With PBEsol+D3(BJ), we obtain for InGaAlAs3 (space group Imm2, no. 44) (uniaxial strain ∥ [010]: -1.5%, transverse dimensions constant) a calculated smallest direct gap of 0.226 eV.
With HSE06@PBE, we obtain for wurtzite zinc monoxide (pressurized to 2 GPa) a calculated band gap of 2.60 eV. Measurements on ZnO (wurtzite, P63mc) at ambient pressure find a band gap of 3.2 eV.
Calculations on CdBeZn2Se2Te2 (space group Cmm2, no. 35) with DFT-r2SCAN yield a density of 5.410 g/cm³, a mean distance to the nearest neighbour of 2.441 Å, a lattice constant a of 8.371 Å, a lattice constant b of 8.390 Å, a lattice constant c of 5.815 Å and a mean distance from the Be site to its 4 nearest neighbours of 2.390 Å.
Calculations on Li2SrTaNbO7 (space group Cmmm, no. 65) with DFT-PBEsol yield a density of 5.745 g/cm³, a mean distance to the nearest neighbour of 2.028 Å, a lattice constant a of 5.583 Å, a lattice constant b of 18.08 Å and a lattice constant c of 5.583 Å.